Simulation summary

Formula & Case & Method & Remark & Energy relative to AbA BaaB stacking [meV per unit cell] & Distance from the top atomic plane of the lower layer to the bottom atomic plane of the upper layer [Å] \\
\hline
a bilayer of GaSe-type Ga2SSe (S-Ga-Ga-Se from the bottom) on H-MoTe2 in AbA AccA stacking & sites lettered from the bottom, anions in capitals, strained to a common lattice & optB86b-vdW & not checked against measurements; sensitive to the choice of valence shells & 72.88 & 3.929 \\